DFT results

Compound, Theory, Result
the insertion of In(CH3) into ClH2Si-SnH3, MP2 (PySCF), insertion barrier height 61.48 kJ mol⁻¹; ΔE_r -65.07 kJ mol⁻¹; singlet–triplet separation of the inserting reagent 200.55 kJ mol⁻¹
AlBr insertion into H3C-SiH3, HSE06 (Psi4), insertion barrier height 166.64 kJ mol⁻¹; ΔE_r -73.55 kJ mol⁻¹; singlet–triplet separation of the inserting reagent 258.29 kJ mol⁻¹
Si(SH)(SiH3) insertion into H3Si-SnH3, HSE06 (PySCF), insertion barrier height 14.13 kJ mol⁻¹; ΔE_r -172.14 kJ mol⁻¹; singlet–triplet separation of the inserting reagent 95.69 kJ mol⁻¹
CF(OH) insertion into H3C-SiH3, "ωB97M-V (PySCF, def2-TZVPD)", insertion barrier height 106.31 kJ mol⁻¹; ΔE_r -165.29 kJ mol⁻¹; singlet–triplet separation of the inserting reagent 249.87 kJ mol⁻¹
σ-bond insertion of CF2 into H3Si–F, "OrbMol (a learned potential, on PBE0 structures)", insertion barrier height 75.83 kJ mol⁻¹; ΔE_r -77.54 kJ mol⁻¹
Ga(SH) insertion into H3Si-GeH3, MP2 (PySCF), insertion barrier height 115.89 kJ mol⁻¹; ΔE_r -64.08 kJ mol⁻¹
the insertion of GaH into ClH2Si-F, CCSD(T) at the basis limit, insertion barrier height 72.75 kJ mol⁻¹; ΔE_r -24.06 kJ mol⁻¹
GeH2 insertion into H3C-SiH3, "CCSD(T) (Psi4, jul-cc-pV(D+d)Z)", insertion barrier height 92.57 kJ mol⁻¹; ΔE_r -138.44 kJ mol⁻¹; singlet–triplet separation of the inserting reagent 103.64 kJ mol⁻¹
SiHCl insertion into H3Ge-OH, "OrbMol (a learned potential, on PBE0 structures)", insertion barrier height -53.96 kJ mol⁻¹; ΔE_r -263.63 kJ mol⁻¹
AlBr insertion into H3Si-GeH3, r²SCAN (Psi4), insertion barrier height 77.54 kJ mol⁻¹; singlet–triplet separation of the inserting reagent 240.86 kJ mol⁻¹
Al(CH3) insertion into H3C-SiH2Cl, "OrbMol (a learned potential, on PBE0 structures)", insertion barrier height 110.83 kJ mol⁻¹; ΔE_r -93.94 kJ mol⁻¹; singlet–triplet separation of the inserting reagent 135.27 kJ mol⁻¹
the insertion of CFI into H3C-GeH3, "CCSD(T) (Psi4, jul-cc-pV(D+d)Z)", insertion barrier height 90.01 kJ mol⁻¹; ΔE_r -274.94 kJ mol⁻¹; singlet–triplet separation of the inserting reagent 111.63 kJ mol⁻¹